Simulation summary

HSE06-D3(BJ)//r²SCAN+rVV10 gives the reaction OH* + BuSH → SBu* + H2O (BuSH = butanethiol) on methylated amorphous SiO<sub>2</sub> with 2.8 × 10¹⁴ Si-CH<sub>3</sub>/cm² and 1.4 × 10¹⁴ OH/cm² (SiOCH model) (1.45 nm² cell) (remark: r2SCAN+rVV10 missed its lab check on barriers; one patch of a glass that a learned potential made; the slab may have a lower form) a ΔE‡ (from the adsorbed state) of 1.77 eV and a saddle-point energy relative to the isolated reactants of 0.89 eV.

RPBE//r²SCAN+rVV10 gives the reaction Cl* + H* → HCl(g) (recombinative desorption) at the two atoms of one dimer (Ge-Cl and Ge-H) on clean Si(001)-(2×1) apart from the reaction site (2.36 nm² cell) (remark: r2SCAN+rVV10 missed its lab check on barriers) a barrier height of 1.45 eV, an E<sub>b</sub>,rev referenced to the adsorbed products of 0.12 eV and an overall activation energy, largest rise from any state to a later one, with desorption included of 1.45 eV.

r²SCAN+rVV10 predicts that the reaction C2H5O* + H2O → EtOH + OH* at a full inhibitor layer of ethanol (bound by EtOH → C2H5O* + ½ H2; 5.9 per nm²) on bare Mo(110) surface (1.54 nm² cell) (remark: this method missed its lab check on layers' densities and losses; a barrierless path may exist; includes a rearrangement of the surface; the reference surface relaxed to a lower form) has a ΔE‡ (from the adsorbed state) of 0.04 eV.

rev-vdW-DF2//r²SCAN+rVV10 predicts that the reaction O-H* + O-GaMe2* → (O)2GaMe* + CH4 (later ligand exchange; following O-H* + GaMe3 → O-GaMe2* + CH4; the grafted Ga is bonded to one O and one OH of the surface) on hydroxylated wurtzite ZnO(0001), with 5.6 bridging OH per nm² (1.08 nm² cell) (remark: r2SCAN+rVV10 missed its lab check on barriers; may be largely strain; the polar slab has an unscreened field) has an activation barrier relative to an intermediate of 1.10 eV and a reverse barrier from an intermediate of 0.88 eV.

r²SCAN+rVV10 gives the reaction [C5H7O2]* + Hf(NEtMe)4 → NEtMe* + [C5H7O2]Hf(NEtMe)3 (Hf(NEtMe)4 = tetrakis(ethylmethylamido)hafnium) at a full inhibitor layer of acetylacetone (enol) (bound by Hacac + NH2* → C5H7O2* + NH3; 3.4 per nm²), less one molecule per cell, on amorphous Si<sub>3</sub>N<sub>4</sub> film surface with NH<sub>2</sub> and NH site densities of 4.3 and 4.3 nm⁻², respectively (1.16 nm² cell) (remark: not checked against measurements; crowded by its periodic images; from a constrained structure, not a true saddle; its edge-sharing tetrahedra may be unusually reactive; one patch of a glass that a learned potential made; the slab has a lower form) a ΔE‡ (from the adsorbed state) of 3.98 eV.

HSE06-D3(BJ)//r²SCAN+rVV10 predicts that the reaction H* + H* → H2(g) (recombinative desorption) at an adatom and the nearest rest atom (Ge-H and Ge-H) on otherwise clean Ge(111)-2x2 adatom structure (1.66 nm² cell) (remark: r2SCAN+rVV10 missed its lab check on barriers; other bonds change too) has a barrier height of 1.45 eV and an E<sub>b</sub>,rev referenced to the adsorbed products of 0.84 eV.

rev-vdW-DF2//r²SCAN+rVV10 predicts that the reaction NH3 → NH2* + H* (dissociative adsorption) on bare Ir(111) surface (1.02 nm² cell) (remark: r2SCAN+rVV10 missed its lab check on barriers) has a transition-state energy relative to the adsorbed state of 1.34 eV, an energy of the transition state above the separated reactants of 0.11 eV and a backward reaction barrier of 0.91 eV.

RPBE//r²SCAN+rVV10 predicts that the reaction C3H7Si* → C3H7* + Si* at a full inhibitor layer of trichloro(propyl)silane (bound by Si(nPr)Cl3 → SiC3H7* + 3 Cl*; 1.3 per nm²) on bare W(110) surface (1.48 nm² cell) (remark: r2SCAN+rVV10 missed its lab check on layers' densities and losses) has an activation energy E<sub>a</sub> of 1.91 eV.

ωB97M-V//r²SCAN+rVV10 gives the reaction O-H* + HfCp2Me2 → O-Hf(C5H5)Me2* + CpH (HfCp2Me2 = bis(cyclopentadienyl)dimethylhafnium) on hydroxylated m-ZrO<sub>2</sub>(-111) with 4.5 bridging OH/nm² (1.33 nm² cell) (remark: r2SCAN+rVV10 missed its lab check on barriers; a lower path may exist; includes a rearrangement of the surface) a ΔE‡ (from the adsorbed state) of 0.96 eV.

r²SCAN+rVV10 gives the reaction GeH2* → GeH* + H* (decomposition of an adsorbed fragment; the group's H moves to a surface Si atom that is two bonds from its site) bridging the two atoms of one dimer (Si and Si) on clean Si(001)-(2×1) apart from the reaction site (2.36 nm² cell) (remark: this method missed its lab check on barriers; the path was followed in a higher electronic state) a barrier height of 0.79 eV and a backward reaction barrier of 1.17 eV.

rev-vdW-DF2//r²SCAN+rVV10 predicts that the reaction N-H* + MoO2Cl2 → N-MoO2Cl* + HCl (first ligand exchange) on aminated monoclinic HfO2(001), with 3.8 bridging NH2 and 3.8 bridging OH per nm² (1.06 nm² cell) (remark: r2SCAN+rVV10 missed its lab check on barriers; a higher saddle may lie on the way; a lower path may exist) has a transition-state energy relative to the adsorbed state of 1.45 eV, an energy of the transition state above the separated reactants of -0.06 eV, a reverse barrier from an intermediate of 0.82 eV and an overall activation energy, largest rise from any state to a later one, with desorption included of 1.81 eV.

r²SCAN+rVV10 gives the reaction SiMe3(NMe2) → C5H14NSi* + H* (by C-H scission; SiMe3(NMe2) = (dimethylamino)trimethylsilane) on bare Ru(10-10) surface (0.92 nm² cell) (remark: this method missed its lab check on barriers; r2SCAN+rVV10's magnetism here may be an artefact) a ΔE‡ (from the adsorbed state) of 0.39 eV and a saddle-point energy relative to the isolated reactants of -1.48 eV.